{"formula": "TlAgTe", "sg": "Pnma", "case": "(011) surface", "xc": "r²SCAN+rVV10", "remark": "perhaps lowered by a distortion", "surface energy [J/m2]": 0.45}
{"formula": "Fe₃Rh", "sg": "Fm-3m, cubic", "case": "(210) face", "xc": "DFT-r2SCAN", "surface energy [J/m2]": 2.55}
{"formula": "Al₂GeS", "sg": "I-42d, tetragonal", "case": "(211) face", "xc": "DFT-r2SCAN", "surface energy [J/m2]": 0.84}
{"formula": "ZrTe₂Br₅", "sg": "C2/m, monoclinic", "case": "(22-1) face", "xc": "r²SCAN+rVV10", "surface energy [J/m2]": 0.20}
{"formula": "Na6Cd9TiSn2O18", "sg": "C2", "case": "(102) surface", "xc": "DFT-r2SCAN", "surface energy [J/m2]": 0.72}
{"formula": "Li₁₀Au₃Zn₄GaAl₂As₁₀", "sg": "C2, monoclinic", "case": "(10-1) face", "xc": "DFT-r2SCAN", "surface energy [J/m2]": 0.54}
{"formula": "Sn₂Ge", "sg": "P4₂/ncm, tetragonal", "case": "(001) face", "xc": "DFT-r2SCAN", "surface energy [J/m2]": 0.62}
{"formula": "Zn₄In₂As₃I₅", "sg": "Cmm2, orthorhombic", "case": "(112) face", "xc": "r²SCAN+rVV10", "surface energy [J/m2]": 0.44}
{"formula": "GeSi₇C₈", "sg": "P-4m2, tetragonal", "case": "(001) face", "xc": "DFT-r2SCAN", "remark": "may be polar", "surface energy [J/m2]": 3.24}
{"formula": "Cu₃Si", "sg": "Pmmn, orthorhombic", "case": "(010) face", "xc": "DFT-r2SCAN", "surface energy [J/m2]": 1.26}
{"formula": "BaCa₂SbN", "sg": "P6₃/mmc, hexagonal", "case": "(11-23) face", "xc": "DFT-r2SCAN", "remark": "may be polar", "surface energy [J/m2]": 0.83}
{"formula": "NaLa2BiSe2", "sg": "P-3m1", "case": "(01-13) surface", "xc": "r²SCAN+rVV10", "surface energy [J/m2]": 0.61}
{"formula": "Cs₂GeO₃", "sg": "C2/m, monoclinic", "case": "(010) face", "xc": "DFT-r2SCAN", "surface energy [J/m2]": 0.23}
{"formula": "MgIn₂GeN₄", "sg": "I-4, tetragonal", "case": "(110) face", "xc": "r²SCAN+rVV10", "surface energy [J/m2]": 2.68}
{"formula": "PbZrO₃", "sg": "Imma, orthorhombic", "case": "(211) face", "xc": "DFT-r2SCAN", "surface energy [J/m2]": 1.01}
{"formula": "MnV5Cl12", "sg": "P-3m1", "case": "(01-11) surface", "xc": "r²SCAN+U+rVV10", "remark": "may be polar", "surface energy [J/m2]": 0.64}
{"formula": "LuCuAl4", "sg": "I4/mmm", "case": "(116) surface", "xc": "DFT-r2SCAN", "surface energy [J/m2]": 1.33}
{"formula": "La₄HfTiNb₂O₆N₆", "sg": "P1, triclinic", "case": "(100) face", "xc": "DFT-r2SCAN", "surface energy [J/m2]": 1.30}
{"formula": "BaAlGe3", "sg": "I4mm", "case": "(213) surface", "xc": "DFT-PBEsol", "surface energy [J/m2]": 0.71}
{"formula": "Pt₄Zn₃Ga", "sg": "Pmmm, orthorhombic", "case": "(111) face", "xc": "r²SCAN+rVV10", "surface energy [J/m2]": 1.68}
{"formula": "InGa₃Sb₄", "sg": "P-43m, cubic", "case": "(210) face", "xc": "r²SCAN+rVV10", "surface energy [J/m2]": 0.76}
{"formula": "CuPdTe2", "sg": "P-3m1", "case": "(01-11) surface", "xc": "DFT-PBEsol", "surface energy [J/m2]": 0.44}
{"formula": "TaWSi₄", "sg": "P4/nmm, tetragonal", "case": "(110) face", "xc": "DFT-r2SCAN", "surface energy [J/m2]": 2.39}
{"formula": "Li₂GeV₂O₈", "sg": "P-4, tetragonal", "case": "(001) face", "xc": "DFT-r2SCAN", "surface energy [J/m2]": 0.32}
{"formula": "L12 ScGa₃", "sg": "Pm-3m, cubic", "case": "(221) face", "xc": "DFT-r2SCAN", "surface energy [J/m2]": 1.04}
{"formula": "Li2PbSiTe4", "sg": "I-42m", "case": "(301) surface", "xc": "r²SCAN+rVV10", "remark": "perhaps lowered by a distortion", "surface energy [J/m2]": 0.40}
{"formula": "inverse perovskite LiBaH₃", "case": "(211) face", "xc": "DFT-r2SCAN", "surface energy [J/m2]": 0.67}
{"formula": "Rb₂SnTe₄", "sg": "P2₁/m, monoclinic", "case": "(10-1) face", "xc": "r²SCAN+rVV10", "surface energy [J/m2]": 0.22}
{"formula": "CdZnSb₃As", "sg": "P2₁/c, monoclinic", "case": "(100) face", "xc": "DFT-r2SCAN", "surface energy [J/m2]": 0.29}
{"formula": "Ta₂Nb₆O", "sg": "I4/mmm, tetragonal", "case": "(103) face", "xc": "DFT-r2SCAN", "surface energy [J/m2]": 2.42}
{"formula": "LiBTe₂", "sg": "I-42d, tetragonal", "case": "(102) face", "xc": "r²SCAN+rVV10", "surface energy [J/m2]": 0.44}
{"formula": "BaCa₂WO₆", "sg": "R3, rhombohedral", "case": "(01-12) face", "xc": "r²SCAN+U", "surface energy [J/m2]": 1.05}